compound; space group; theory; result
MoNb4CN4; P3m1; r2SCAN; atomic volume 10.8 Å³/atom
Cd2ZnSSe2; P3m1; MACE-MPA-0 (machine-learned potential); formation energy -0.66 eV atom⁻¹